Simulation summary

Formula & Case & Method & Remark & Result \\
\hline
bare Ru(0001) & reaction HfCl4 → HfCl3* + Cl* at a full inhibitor layer of isopropanol (bound by iPrOH → C3H7O* + ½ H2; 3.8 per nm²), 1.57 nm² cell & r²SCAN+rVV10 & the inhibitors move aside, over an unknown barrier & interatomic distance between the reacting hafnium and chlorine atoms at the transition state 3.03 angstrom; interatomic distance between the reacting hafnium and ruthenium atoms at the transition state 2.63 angstrom; interatomic distance between the reacting chlorine and ruthenium atoms at the transition state 2.97 angstrom \\
bare W(110) & reaction HfCl4 → HfCl3* + Cl* at a full inhibitor layer of trichloro(propyl)silane (bound by Si(nPr)Cl3 → SiC3H7* + 3 Cl*; 1.3 per nm²), less one molecule per cell,, 1.48 nm² cell & r²SCAN+rVV10 & - & interatomic distance between the reacting hafnium and chlorine atoms at the transition state 2.71 angstrom; interatomic distance between the reacting hafnium and tungsten atoms at the transition state 2.86 angstrom; interatomic distance between the reacting chlorine and tungsten atoms at the transition state 2.59 angstrom \\